Q: What does r2SCAN+D4 give for MgCdS2O8 (Amm2) (remark: doubtful: it includes the strain energy of another functional's geometry)?
A: The mixing enthalpy with respect to Cmcm MgSO₄ and Cmcm CdSO₄ is 29.55 meV/atom.